We ran HISS + transition-state theory with r2SCAN prefactors on a-In-Ga-Zn-O (In:Ga:Zn = 1:2:1) containing an H_i defect (171-atom sample no. 8) (remark: a learned potential made the glass; the activation energy is too high, to judge by measurements) and found that its log₁₀(D / cm² s⁻¹) in charge state +1 at 100 °C is -21.6, its log₁₀(D / cm² s⁻¹) in charge state +1 at 200 °C is -17.3, its log₁₀(D / cm² s⁻¹) in charge state +1 at 300 °C is -14.4 and its log₁₀(D / cm² s⁻¹) in charge state +1 at 400 °C is -12.5. We ran r2SCAN+rVV10 + harmonic transition-state theory on rescaled r2SCAN geometries and vibrations on diffusion of interstitial S in MoN (molybdenum mononitride) (No. 62) (at rest S takes a site of N and pushes that atom out, in the fastest direction, along [010], under 1 bar of S2, as if the solution stayed dilute and no compound formed) (remark: not checked against measurements; the defect's cell may have distorted, which slightly raises its energy; the small cell strains the interstitial, raising its energy; the barrier along one axis is at rougher settings; a lower path may have been missed) and found that its log10 P (permeability in atoms/m/s, T = 100 °C) is -90.3, its log10 P (permeability in atoms/m/s, T = 400 °C) is -42.5 and its log10 P (permeability in atoms/m/s, T = 800 °C) is -20.3.